Computed values

4H-silicon carbide (P6₃mc, no. 186), Tc on the Si site (Tc_Si), 4H polytype, charge 0, spin 1/2, on the quasi-cubic site of Si, about C1 symmetry, nucleus: Si with 4 C at 1.88 to 1.89 Å, 3.09 Å from the atom with the most spin, mean of 2 alike
functional: DFT-HSE06
remark: the isotropic part lacks core polarization
²⁹Si principal hyperfine coupling constant (smallest in magnitude): -37.8 MHz
median-magnitude eigenvalue of A(²⁹Si): -37.9 MHz
²⁹Si HF tensor principal value A_ii (largest in magnitude): -47.3 MHz

diamond cubic Si (Fd-3m), Au on Si's site next to interstitial vanadium (V, which isn't a vacancy), charge +1, spin 1/2, about C2v symmetry, nucleus: Si with 3 Si at 2.35 to 2.39 Å, 1 V at 2.43 Å and 1 Au at 2.46 Å, 2.43 Å from the atom with the most spin, mean of 2 alike
functional: DFT-HSE06
remark: the ground state is unsure; may be spin-contaminated; the isotropic part lacks core polarization
²⁹Si principal hyperfine coupling constant (smallest in magnitude): 72.2 MHz
median-magnitude eigenvalue of A(²⁹Si): 77.1 MHz
²⁹Si HF tensor principal value A_ii (largest in magnitude): 129 MHz